Simulation summary

RPBE on r2SCAN geometries gives dissolved Al in W2C (P-31m) (rich limits set by the pure elements or spontaneous vacancies, ignoring other compounds) (remark: the same calculation in r2SCAN missed its lab check) an equilibrium activation energy for diffusion by the W vacancy mechanism, relative to its most stable site (W-rich limit) of 4.00 eV and a C-rich equilibrium activation enthalpy of diffusion via V_W, with its most stable site as the zero of energy of 3.95 eV.